Relaxed structures from a DFT study of interstitial O near the interface of HfO2/SiO2 on Si(001) (model 2)

They can include metastable forms and reference structures, such as a clean host or a free molecule. Learned potentials proposed many of the starting structures, and made any amorphous part.

A periodic cell (H4Hf33O131Si122), relaxed in r2SCAN:
290
Lattice="10.8885 0 0 0 10.8885 0 -0.2638 -0.329 39.0348" pbc="T T T"
O 7.925 7.951 0.204
O 2.715 8.048 0.274
O 2.648 2.535 0.374
Si 7.337 1.605 0.637
Si 1.623 6.876 0.617
Si 8.995 9.144 0.558
Si 8.956 3.414 0.721
Si 6.81 6.848 0.684
Si 1.557 1.385 0.766
Si 3.718 3.685 0.808
Si 3.821 9.167 0.752
Si 10.75 8.004 1.748
Si 5.445 2.502 1.856
Si 8.007 5.211 1.912
Si 10.75 2.508 1.966
Si 8.072 10.735 2.04
Si 2.595 5.288 2.079
Si 5.346 8.007 2.087
Si 2.658 10.699 2.067
Si 9.438 6.615 3.207
Si 4.079 1.186 3.324
Si 6.675 3.893 3.328
Si 1.196 9.314 3.277
Si 9.495 1.124 3.394
Si 1.184 3.919 3.352
Si 4 6.606 3.411
Si 6.679 9.412 3.402
Si 2.644 2.556 4.641
Si 8.092 7.983 4.634
Si 8.077 2.53 4.667
Si 5.346 5.23 4.734
Si 10.74 5.293 4.686
Si 2.583 7.985 4.672
Si 10.82 10.658 4.735
Si 5.333 10.734 4.771
Si 1.307 1.174 6.026
Si 9.407 3.906 6.045
Si 1.244 6.627 6.044
Si 6.728 6.625 6.025
Si 6.724 1.203 6.073
Si 3.968 3.893 6.075
Si 3.942 9.342 6.057
Si 9.427 9.319 6.064
Si 10.81 2.538 7.368
Si 5.362 2.554 7.428
Si 2.607 5.276 7.41
Si 8.06 5.27 7.408
Si 5.336 7.973 7.381
Si 10.792 7.972 7.423
Si 2.618 10.711 7.428
Si 8.067 10.705 7.411
Si 9.442 1.191 8.747
Si 6.697 9.327 8.75
Si 4.002 1.177 8.758
Si 1.255 3.903 8.755
Si 6.714 3.93 8.795
Si 3.976 6.633 8.777
Si 9.424 6.616 8.77
Si 1.252 9.345 8.784
Si 2.647 2.555 10.089
Si 8.123 2.581 10.13
Si 10.769 5.249 10.12
Si 5.338 5.283 10.148
Si 8.063 7.976 10.121
Si 5.349 10.692 10.102
Si 10.745 10.684 10.118
Si 2.625 8.003 10.158
Si 1.253 1.182 11.376
Si 6.749 1.169 11.398
Si 3.998 3.893 11.492
Si 1.215 6.618 11.468
Si 6.718 6.635 11.51
Si 9.385 9.331 11.519
Si 4.007 9.373 11.518
Si 9.459 3.937 11.571
Si 0.009 2.518 12.819
Si 5.429 2.494 12.77
Si 2.59 5.27 12.799
Si 8.024 10.739 12.848
Si 2.576 10.772 12.774
Si 8.037 5.292 12.938
Si 10.73 7.941 12.873
Si 5.412 8.036 12.88
Si 9.48 1.181 14.126
Si 3.955 1.254 14.106
Si 3.994 6.627 14.101
Si 1.249 9.361 14.107
Si 1.356 3.853 14.244
Si 6.71 3.812 14.25
Si 6.655 9.484 14.334
Si 9.333 6.69 14.374
Si 4.945 4.902 15.331
Si 3.375 3.123 15.439
Si 10.523 4.928 15.397
Si 2.8 8.171 15.374
Si 8.361 2.657 15.547
Si 10.64 10.541 15.454
Si 4.865 10.546 15.557
Si 8.271 8.464 15.707
O 9.406 3.856 15.918
O 3.862 9.297 15.922
O 9.52 9.473 16.033
H 0.403 0.29 16.631
O 2.08 7.457 16.645
O 0.424 5.331 16.744
H 5.247 5.251 16.75
O 8.033 1.885 16.947
O 5.044 0.407 17.005
O 3.787 2.722 17.008
O 7.552 8.318 17.192
Si 1.177 6.476 17.535
Si 4.639 1.694 17.922
O 0.016 7.37 18.212
Si 7.596 1.459 18.451
O 7.553 10.711 18.516
O 6.075 2.073 18.618
O 2.127 5.638 18.553
Si 7.572 9.1 18.621
O 3.881 7.459 19.087
O 3.577 1.503 19.162
O 8.892 8.617 19.437
O 4.179 9.981 19.422
O 6.327 8.528 19.52
O 8.645 2.029 19.553
Si 10.345 7.915 19.612
Si 3.07 6.203 19.72
Si 4.755 8.555 19.891
Si 3.637 0.345 20.257
O 4.186 5.187 20.256
O 0.574 8.797 20.307
O 10.463 3.814 20.571
O 9.97 6.607 20.565
Si 9.649 2.403 20.807
O 6.798 5.817 20.766
O 2.023 6.587 20.926
O 2.231 -0.113 20.972
O 10.741 1.163 20.997
Si 5.432 5.133 21.285
O 4.261 8.379 21.445
O 4.588 0.712 21.496
O 5.595 3.581 21.665
Hf 8.273 6.721 21.706
Hf 1.953 8.529 21.737
O 6.999 10.491 21.732
Hf 0.254 5.254 21.823
Si 1.017 0.561 21.935
O 8.783 2.446 22.189
O 9.122 8.662 22.245
Si 5.702 0.241 22.524
O 6.833 7.975 22.639
Si 7.716 9.373 22.676
O 0.672 10.039 22.712
O 9.212 5.456 22.816
O 5.094 5.774 22.798
O 1.67 1.601 22.938
O 0.576 7.382 22.981
O 0.012 3.724 23.063
O 2.048 5.046 23.124
O 6.102 1.512 23.462
O 2.923 8.223 23.541
Hf 5.434 3.552 23.603
Hf 4.926 7.747 23.619
O 5.394 10.001 23.68
Hf 9.139 3.333 23.925
Hf 1.636 3.219 24.126
Hf 10.386 8.886 24.054
O 8.133 10.055 24.088
O 3.7 2.831 24.289
O 7.229 4.004 24.261
Hf 1.964 6.583 24.472
O 8.96 7.734 24.985
Hf 6.713 0.402 25.229
O -0.11 2.425 25.219
O 3.825 6.561 25.175
O 8.29 1.875 25.282
O 0.659 5.232 25.344
O 6.155 7.536 25.275
O 0.083 10.27 25.448
O 0.662 7.839 25.619
O 5.247 4.393 25.825
O 9.113 4.493 25.921
O 5.851 1.97 26.126
O 2.067 3.355 26.143
Hf 9.988 6.352 26.126
Hf 9.832 0.85 26.324
Hf 3.951 2.752 26.385
Hf 7.189 3.611 26.381
Hf 7.531 8.567 26.433
O 5.732 10.057 26.443
O 8.242 10.492 26.559
Hf 5.179 6.311 26.738
Hf 0.237 3.718 27.02
O 3.374 0.982 27.244
O 3.121 8.814 27.224
Hf 1.215 9.451 27.185
O 6.86 5.25 27.519
O 8.966 7.538 27.497
O 9.749 2.345 27.715
O 6.282 7.796 27.823
O 0.085 0.079 27.918
O -0.146 5.555 27.861
Hf 4.509 10.148 28.117
O 3.849 6.239 28.247
O 7.249 2.804 28.288
O 3.935 3.535 28.26
O 1.133 2.722 28.521
O 0.753 8.005 28.468
Hf 2.925 1.948 29.146
O 6.51 10.157 29.066
O 2.322 10.025 29.206
Hf 9.961 7.093 29.302
Hf 2.734 7.77 29.291
O 4.611 0.849 29.446
Hf 10.554 1.432 29.508
Hf 7.205 4.52 29.481
Hf 6.604 1.297 29.581
O 4.49 8.648 29.648
O 8.627 0.847 29.742
O 8.944 5.377 29.741
Hf 6.436 8.157 29.851
Hf 4.166 4.847 29.95
O 6.009 6.082 29.97
O 8.593 8.427 30.089
O 5.667 3.255 30.227
O 1.616 1.272 30.535
O 2.796 6.119 30.558
O 2.913 3.382 30.668
O 10.528 10.498 30.79
O -0.126 6.384 31.002
O 10.559 2.825 31.068
O 1.753 8.24 31.084
Hf 1.631 10.209 31.212
Hf 8.561 10.308 31.235
O 7.858 3.807 31.378
O 6.891 1.154 31.547
Hf 9.782 4.652 31.582
O 6.794 9.212 31.66
Hf 1.621 2.734 32.109
O 4.994 4.829 32.09
O 3.394 10.227 32.127
Hf 6.204 2.993 32.255
Hf 1.567 6.529 32.267
O 0.887 4.564 32.505
O 5.353 7.485 32.63
O 4.582 1.573 32.759
O 1.151 0.673 32.945
Si 6.223 8.759 33.117
O 3.463 2.44 33.161
Si 4.743 6.049 33.158
O 8.866 10.363 33.21
Si 4.14 0.018 33.343
O 9.054 5.282 33.298
O 3.182 6.259 33.395
O 0.554 7.568 33.603
O 5.405 10.01 33.773
O 7.442 8.425 34.134
O 6.47 3.313 34.171
Si 1.66 0.899 34.465
O 1.433 2.567 34.48
O 5.607 5.787 34.486
O 3.162 0.291 34.617
Si 8.568 9.547 34.584
Si 9.211 5.127 34.887
Si 0.012 7.632 35.105
O 10.115 3.798 35.163
Si 6.342 4.54 35.201
O 9.929 8.928 35.22
O 9.968 6.383 35.535
Si 0.733 3.526 35.637
O 0.789 0.34 35.702
O 7.819 4.97 35.681
O 1.584 4.865 35.813
O 7.892 10.39 35.81
O 1.299 7.519 36.121
O 5.428 4.246 36.496
Si 1.892 6.146 36.77
O 0.715 2.616 36.972
O 3.51 6.173 36.954
O 9.521 1.031 37.123
Si 0.235 1.065 37.051
Si 8.332 -0.055 37.299
Si 4.642 5.167 37.559
O 7.103 0.649 38.117
O 1.11 5.869 38.181
O 8.952 9.594 38.167
O 0.839 0.378 38.378
H 9.068 3.472 38.371
O 5.727 6.026 38.398
O 3.891 4.089 38.477
H 4.182 9.436 38.578

A periodic cell (H4Hf33O131Si122, charge -1, net moment 1 μB), relaxed in r2SCAN:
290
Lattice="10.8885 0 0 0 10.8885 0 -0.2638 -0.329 39.0348" pbc="T T T"
O 7.942 7.953 0.202
O 2.662 2.547 0.343
O 2.714 8.056 0.268
Si 9.01 9.149 0.546
Si 7.338 1.596 0.619
Si 1.634 6.87 0.594
Si 1.563 1.4 0.72
Si 8.957 3.413 0.699
Si 6.825 6.847 0.664
Si 3.83 9.17 0.727
Si 3.748 3.689 0.76
Si 10.762 8.001 1.73
Si 5.454 2.501 1.84
Si 10.76 2.514 1.94
Si 8.016 5.209 1.899
Si 2.62 5.287 2.046
Si 2.661 10.71 2.03
Si 8.084 10.737 2.031
Si 5.356 8.01 2.064
Si 9.448 6.615 3.191
Si 4.082 1.187 3.302
Si 1.201 3.923 3.323
Si 6.683 3.893 3.313
Si 1.208 9.319 3.252
Si 9.509 1.131 3.376
Si 4.013 6.608 3.39
Si 6.687 9.413 3.385
Si 2.652 2.557 4.623
Si 8.101 7.983 4.619
Si 8.088 2.533 4.652
Si 5.356 5.233 4.718
Si 10.756 5.294 4.666
Si 2.594 7.989 4.651
Si 10.832 10.66 4.716
Si 5.338 10.735 4.752
Si 1.316 1.176 6.011
Si 9.42 3.91 6.028
Si 1.254 6.631 6.027
Si 6.737 6.627 6.012
Si 3.951 9.344 6.042
Si 9.436 9.322 6.047
Si 6.732 1.204 6.056
Si 3.976 3.895 6.059
Si 10.818 2.539 7.355
Si 5.37 2.556 7.414
Si 2.616 5.279 7.396
Si 8.071 5.272 7.395
Si 5.344 7.975 7.369
Si 10.8 7.974 7.408
Si 2.627 10.713 7.415
Si 8.075 10.707 7.396
Si 4.01 1.179 8.747
Si 9.449 1.193 8.735
Si 1.264 3.906 8.744
Si 6.706 9.329 8.739
Si 6.723 3.932 8.782
Si 3.984 6.635 8.767
Si 9.431 6.619 8.76
Si 1.26 9.346 8.772
Si 2.655 2.557 10.08
Si 8.13 2.583 10.12
Si 5.348 5.285 10.139
Si 10.777 5.251 10.111
Si 2.632 8.004 10.148
Si 8.068 7.978 10.114
Si 5.357 10.693 10.094
Si 10.752 10.685 10.107
Si 1.259 1.182 11.367
Si 6.756 1.171 11.39
Si 4.007 3.896 11.484
Si 1.222 6.62 11.461
Si 6.723 6.637 11.507
Si 9.391 9.333 11.513
Si 4.014 9.373 11.51
Si 9.465 3.94 11.562
Si 0.014 2.518 12.81
Si 5.436 2.496 12.766
Si 2.598 5.271 12.794
Si 8.029 10.742 12.844
Si 2.583 10.774 12.766
Si 8.045 5.294 12.936
Si 10.735 7.943 12.868
Si 5.413 8.036 12.88
Si 9.484 1.187 14.123
Si 3.962 1.254 14.101
Si 3.993 6.627 14.107
Si 1.256 9.363 14.1
Si 6.718 3.814 14.248
Si 1.363 3.85 14.235
Si 6.659 9.487 14.331
Si 9.34 6.693 14.375
Si 4.949 4.899 15.33
Si 3.38 3.119 15.441
Si 10.539 4.932 15.395
Si 2.795 8.172 15.384
Si 10.647 10.543 15.445
Si 8.369 2.662 15.554
Si 4.868 10.549 15.559
Si 8.272 8.47 15.711
O 9.417 3.863 15.911
O 3.865 9.298 15.91
O 9.527 9.475 16.017
H 0.412 0.293 16.62
H 5.255 5.248 16.746
O 0.466 5.328 16.723
O 2.059 7.481 16.654
O 8.04 1.892 16.947
O 5.038 0.413 17
O 3.781 2.716 17.006
O 7.544 8.333 17.183
Si 1.182 6.475 17.554
Si 4.636 1.693 17.934
O -0.005 7.328 18.227
Si 7.6 1.468 18.46
O 7.541 10.72 18.503
O 6.077 2.085 18.604
O 2.152 5.644 18.551
Si 7.57 9.108 18.626
O 3.875 7.475 19.093
O 3.581 1.506 19.172
O 8.91 8.647 19.402
O 4.196 9.998 19.422
O 6.326 8.527 19.511
O 8.644 2.04 19.555
Si 10.334 7.904 19.63
Si 3.074 6.217 19.74
Si 4.754 8.566 19.906
Si 3.631 0.344 20.273
O 4.195 5.209 20.273
O 0.581 8.782 20.296
O 10.454 3.837 20.566
O 9.935 6.609 20.584
Si 9.648 2.428 20.823
O 6.797 5.818 20.803
O 2.013 6.586 20.931
O 2.215 -0.11 20.959
O 10.733 1.179 20.998
Si 5.424 5.149 21.33
O 4.572 0.703 21.519
O 4.257 8.396 21.452
O 5.57 3.595 21.698
O 6.972 10.456 21.7
Hf 8.267 6.704 21.772
Hf 1.934 8.529 21.769
Si 1.004 0.562 21.937
Hf 0.255 5.261 21.856
O 8.771 2.475 22.191
O 9.116 8.639 22.218
Si 5.707 0.228 22.527
O 6.842 7.978 22.696
Si 7.731 9.378 22.665
O 0.652 10.036 22.7
O 5.088 5.806 22.826
O 1.673 1.589 22.937
O 9.241 5.454 22.867
O 0.026 3.695 23.045
O 0.569 7.39 22.994
O 2.041 5.058 23.14
O 6.144 1.5 23.437
Hf 5.45 3.505 23.643
O 2.924 8.231 23.556
Hf 4.929 7.742 23.678
O 5.423 10.006 23.707
Hf 9.154 3.34 23.951
O 8.22 10.126 24.012
Hf 1.65 3.217 24.124
Hf 10.349 8.907 24.092
O 3.698 2.779 24.273
O 7.246 4.009 24.261
Hf 1.95 6.595 24.503
O 8.938 7.777 25.042
Hf 6.753 0.394 25.224
O -0.085 2.438 25.228
O 3.816 6.569 25.19
O 8.315 1.869 25.272
O 0.622 5.258 25.343
O 6.145 7.547 25.345
O 0.108 10.291 25.439
O 0.646 7.853 25.635
O 5.232 4.384 25.8
O 9.107 4.503 25.93
O 5.864 1.978 26.059
O 2.096 3.422 26.121
Hf 9.966 6.368 26.173
Hf 9.844 0.857 26.33
Hf 3.948 2.713 26.38
Hf 7.185 3.639 26.401
O 5.762 10.068 26.47
O 8.259 10.476 26.534
Hf 7.464 8.568 26.571
Hf 5.157 6.287 26.787
Hf 0.252 3.723 27.027
O 3.374 0.954 27.228
O 3.126 8.77 27.24
Hf 1.227 9.447 27.197
O 6.83 5.253 27.52
O 8.927 7.53 27.561
O 9.755 2.353 27.709
O 0.072 0.052 27.916
O -0.151 5.545 27.882
O 6.182 7.795 27.919
O 3.963 3.494 28.238
O 3.786 6.203 28.248
Hf 4.538 10.067 28.156
O 7.236 2.799 28.279
O 1.166 2.634 28.443
O 0.718 8.009 28.469
Hf 2.95 1.909 29.138
O 6.519 10.076 29.11
O 2.326 10.005 29.202
Hf 2.692 7.749 29.304
O 4.623 0.786 29.42
Hf 9.924 7.11 29.364
Hf 10.565 1.395 29.501
Hf 6.621 1.264 29.552
Hf 7.176 4.442 29.578
O 8.646 0.787 29.661
O 8.887 5.416 29.742
O 4.446 8.612 29.722
Hf 4.138 4.82 29.935
O 5.956 6.01 29.957
Hf 6.361 8.091 30.029
O 5.6 3.145 30.246
O 8.535 8.393 30.206
O 1.62 1.248 30.508
O 2.741 3.468 30.543
O 2.803 6.132 30.572
O 10.53 10.51 30.825
O 10.589 2.825 31.034
O -0.11 6.327 30.992
O 1.711 8.242 31.094
Hf 1.668 10.215 31.235
Hf 8.525 10.331 31.247
O 7.856 3.752 31.339
O 6.95 1.107 31.471
Hf 9.716 4.606 31.548
O 6.72 9.324 31.752
Hf 1.612 2.723 32.079
O 4.884 4.745 32.052
O 3.414 10.313 32.17
Hf 5.793 2.668 32.349
Hf 1.572 6.5 32.264
O 5.615 7.301 32.344
O 3.683 2.398 32.381
O 0.916 4.545 32.556
O 1.141 0.708 32.936
Si 4.79 6.024 33.035
Si 6.226 8.614 33.133
O 8.895 10.351 33.228
O 9.075 5.317 33.269
O 3.275 6.432 33.321
Si 4.197 -0.188 33.518
O 5.184 1.068 33.453
O 0.565 7.545 33.613
O 5.094 9.404 33.959
O 6.45 3.378 34.062
O 7.494 8.364 34.118
O 5.647 5.853 34.397
Si 1.643 0.849 34.462
O 1.628 2.541 34.488
Si 8.587 9.511 34.57
O 3.066 0.144 34.679
Si 9.259 5.094 34.837
O 10.205 3.77 35.05
Si 6.372 4.582 35.093
Si 0.021 7.6 35.106
O 9.928 8.884 35.247
O 10.015 6.324 35.549
Si 0.815 3.515 35.566
O 7.861 4.924 35.627
O 0.661 0.374 35.654
O 1.649 4.859 35.793
O 7.9 10.356 35.805
O 1.309 7.514 36.133
O 5.453 4.308 36.406
Si 1.916 6.143 36.754
O 0.71 2.639 36.932
Si 0.188 1.105 37.019
O 3.528 6.19 36.975
O 9.475 1.071 37.155
Si 8.319 -0.059 37.282
Si 4.68 5.173 37.508
O 7.078 0.62 38.115
O 1.133 5.848 38.17
O 8.964 9.609 38.168
O 0.824 0.41 38.336
H 9.069 3.492 38.356
O 3.963 4.064 38.431
O 5.759 6.018 38.38
H 4.192 9.431 38.551

A periodic cell (H4Hf33O131Si122), relaxed in r2SCAN:
290
Lattice="10.8885 0 0 0 10.8885 0 -0.2638 -0.329 39.0348" pbc="T T T"
O 7.937 7.954 0.227
O 2.705 8.067 0.284
O 2.661 2.549 0.362
Si 9.004 9.155 0.529
Si 7.341 1.603 0.59
Si 6.811 6.846 0.646
Si 1.631 6.874 0.572
Si 1.557 1.399 0.702
Si 8.96 3.424 0.668
Si 3.743 3.698 0.746
Si 3.828 9.182 0.705
Si 10.76 8.007 1.738
Si 5.456 2.502 1.841
Si 10.753 2.526 1.931
Si 8.014 5.21 1.891
Si 2.614 5.296 2.05
Si 2.661 10.715 2.029
Si 8.08 10.749 2.03
Si 5.348 8.02 2.06
Si 9.442 6.618 3.179
Si 1.205 9.329 3.245
Si 4.08 1.192 3.291
Si 1.197 3.928 3.311
Si 6.68 3.9 3.305
Si 9.504 1.145 3.366
Si 4.006 6.619 3.382
Si 6.686 9.417 3.37
Si 2.649 2.563 4.625
Si 8.098 7.986 4.621
Si 8.083 2.543 4.658
Si 5.353 5.241 4.717
Si 10.751 5.3 4.665
Si 2.588 8 4.657
Si 10.827 10.67 4.715
Si 5.339 10.743 4.751
Si 1.31 1.184 6.008
Si 9.417 3.92 6.026
Si 1.247 6.637 6.022
Si 6.731 6.634 6.009
Si 9.432 9.33 6.04
Si 3.95 9.354 6.037
Si 6.728 1.212 6.053
Si 3.972 3.905 6.053
Si 10.815 2.548 7.362
Si 5.364 2.565 7.418
Si 2.612 5.286 7.4
Si 8.068 5.282 7.4
Si 5.342 7.984 7.375
Si 10.793 7.982 7.414
Si 2.623 10.722 7.418
Si 8.072 10.713 7.401
Si 4.005 1.188 8.747
Si 9.444 1.202 8.734
Si 1.259 3.916 8.745
Si 6.703 9.338 8.74
Si 6.72 3.939 8.78
Si 3.98 6.644 8.765
Si 9.425 6.629 8.763
Si 1.258 9.352 8.769
Si 2.651 2.567 10.089
Si 8.125 2.59 10.127
Si 5.346 5.295 10.143
Si 10.773 5.261 10.12
Si 8.062 7.988 10.128
Si 5.353 10.704 10.101
Si 10.751 10.694 10.112
Si 2.627 8.011 10.154
Si 1.256 1.192 11.368
Si 6.749 1.182 11.396
Si 4.004 3.909 11.485
Si 1.217 6.631 11.467
Si 6.714 6.646 11.514
Si 9.389 9.347 11.515
Si 4.008 9.381 11.509
Si 9.458 3.949 11.564
Si 2.579 -0.106 12.777
Si 0.009 2.524 12.82
Si 5.432 2.511 12.779
Si 2.595 5.282 12.804
Si 8.041 5.304 12.947
Si 5.401 8.045 12.895
Si 10.731 7.955 12.88
Si 8.025 10.753 12.856
Si 9.481 1.196 14.13
Si 3.958 1.264 14.101
Si 3.983 6.637 14.123
Si 1.253 9.376 14.106
Si 1.368 3.849 14.231
Si 6.716 3.827 14.259
Si 6.654 9.494 14.331
Si 9.336 6.704 14.377
Si 4.953 4.917 15.348
Si 10.543 4.939 15.4
Si 2.78 8.181 15.415
Si 3.388 3.131 15.46
Si 10.647 10.556 15.462
Si 8.366 2.667 15.576
Si 4.864 10.56 15.575
Si 8.266 8.479 15.731
O 9.417 3.873 15.9
O 3.862 9.308 15.904
O 9.526 9.481 16.004
H 0.41 0.306 16.635
O 0.5 5.333 16.696
O 2.026 7.509 16.67
H 5.262 5.27 16.76
O 5.036 0.441 16.99
O 8.036 1.893 16.951
O 3.79 2.73 17.009
O 7.53 8.343 17.18
Si 1.176 6.474 17.583
Si 4.636 1.706 17.958
O -0.04 7.287 18.237
Si 7.602 1.468 18.481
O 2.168 5.633 18.537
O 7.527 10.722 18.487
O 6.081 2.096 18.605
Si 7.557 9.11 18.644
O 3.865 7.468 19.06
O 3.572 1.518 19.172
O 8.907 8.651 19.384
O 4.169 10.008 19.355
O 6.297 8.528 19.488
O 8.654 2.038 19.552
Si 3.086 6.208 19.74
Si 10.315 7.883 19.653
Si 4.718 8.58 19.872
Si 3.616 0.33 20.258
O 4.222 5.21 20.253
O 0.582 8.76 20.277
O 10.454 3.844 20.548
O 9.909 6.593 20.598
Si 9.655 2.441 20.836
O 6.813 5.769 20.843
O 2.201 -0.11 20.937
O 2.016 6.572 20.917
O 10.73 1.184 21.004
Si 5.407 5.156 21.371
O 4.208 8.444 21.409
O 4.588 0.667 21.482
O 6.976 10.397 21.657
O 5.513 3.604 21.757
Hf 8.265 6.66 21.828
Hf 1.934 8.519 21.772
Si 1.002 0.556 21.939
Hf 0.269 5.249 21.874
O 8.758 2.494 22.184
O 9.127 8.604 22.202
Si 5.719 0.171 22.489
Si 7.748 9.349 22.647
O 6.851 7.959 22.709
O 0.648 10.023 22.683
O 5.044 5.897 22.798
O 1.689 1.564 22.942
O 9.283 5.43 22.911
O 0.045 3.644 23.009
O 0.573 7.376 22.986
O 2.038 5.049 23.137
O 6.199 1.441 23.372
O 2.92 8.225 23.551
Hf 5.491 3.372 23.688
Hf 4.93 7.747 23.705
O 5.424 9.98 23.686
Hf 9.176 3.345 23.956
O 8.238 10.126 23.975
Hf 1.661 3.205 24.122
Hf 10.357 8.9 24.098
O 7.266 4.025 24.247
O 3.688 2.754 24.267
Hf 1.953 6.587 24.505
O 8.939 7.774 25.036
Hf 6.787 0.379 25.201
O -0.068 2.436 25.232
O 3.81 6.58 25.21
O 8.332 1.86 25.259
O 0.609 5.249 25.321
O 6.149 7.544 25.361
O 0.121 10.288 25.434
O 0.648 7.844 25.629
O 5.238 4.387 25.793
O 5.859 2.016 25.897
O 9.114 4.494 25.932
O 2.114 3.448 26.116
Hf 9.969 6.363 26.173
Hf 9.859 0.853 26.333
Hf 3.951 2.716 26.379
Hf 7.193 3.652 26.393
O 5.781 10.091 26.47
O 8.278 10.462 26.509
Hf 7.464 8.562 26.587
Hf 5.154 6.28 26.796
Hf 0.258 3.719 27.024
O 3.412 0.951 27.221
O 3.14 8.768 27.242
Hf 1.236 9.443 27.206
O 6.843 5.261 27.511
O 8.934 7.532 27.56
O 9.749 2.354 27.71
O 0.064 0.037 27.917
O -0.142 5.538 27.874
O 6.172 7.801 27.93
O 3.997 3.487 28.231
Hf 4.549 10.058 28.159
O 7.181 2.779 28.25
O 3.784 6.195 28.259
O 1.176 2.588 28.404
O 0.725 7.996 28.462
Hf 2.958 1.909 29.129
O 6.529 10.072 29.123
O 2.319 9.994 29.197
Hf 2.695 7.747 29.313
O 4.614 0.766 29.44
Hf 9.924 7.117 29.367
Hf 10.567 1.393 29.508
Hf 6.609 1.262 29.573
Hf 7.181 4.424 29.576
O 8.638 0.8 29.676
O 8.879 5.434 29.724
O 4.448 8.611 29.735
Hf 4.141 4.812 29.939
O 5.966 5.993 29.962
Hf 6.358 8.076 30.039
O 8.534 8.395 30.213
O 5.589 3.127 30.276
O 1.641 1.241 30.511
O 2.711 3.487 30.48
O 2.834 6.148 30.6
O 10.523 10.514 30.829
O 10.613 2.837 30.992
O -0.092 6.311 30.974
O 1.695 8.24 31.093
Hf 1.662 10.214 31.238
Hf 8.512 10.328 31.24
O 7.909 3.72 31.283
O 6.925 1.089 31.49
Hf 9.734 4.589 31.516
O 6.71 9.305 31.77
Hf 1.675 2.724 32.077
O 4.856 4.727 32.062
O 3.404 10.292 32.188
Hf 1.574 6.489 32.26
O 5.618 7.266 32.343
Hf 5.67 2.6 32.384
O 3.623 2.409 32.493
O 0.936 4.539 32.567
O 1.133 0.698 32.944
Si 4.769 6.007 33.038
Si 6.21 8.58 33.138
O 8.898 10.331 33.227
O 9.08 5.278 33.257
O 3.264 6.433 33.35
Si 4.193 -0.245 33.539
O 5.26 0.943 33.497
O 0.547 7.538 33.61
O 5.049 9.314 33.979
O 6.402 3.338 34.065
O 7.479 8.345 34.133
O 5.627 5.832 34.407
Si 1.648 0.835 34.458
O 1.629 2.518 34.53
Si 8.577 9.492 34.555
O 3.064 0.119 34.698
Si 9.251 5.066 34.821
O 10.195 3.746 35.079
Si 6.36 4.555 35.072
Si -0.005 7.583 35.093
O 9.903 8.864 35.267
O 10.002 6.299 35.545
Si 0.809 3.493 35.573
O 7.851 4.888 35.611
O 0.657 0.357 35.66
O 1.649 4.835 35.81
O 7.892 10.354 35.795
O 1.282 7.505 36.137
O 5.456 4.296 36.415
Si 1.902 6.137 36.73
Si 0.185 1.097 37.007
O 0.701 2.631 36.962
O 3.513 6.197 36.984
O 9.472 1.068 37.181
Si 8.314 -0.06 37.255
Si 4.673 5.178 37.481
O 7.07 0.611 38.11
O 1.13 5.845 38.17
O 8.949 9.608 38.165
O 0.817 0.397 38.341
H 9.077 3.517 38.333
O 3.967 4.08 38.439
O 5.743 6.03 38.374
H 4.187 9.439 38.528
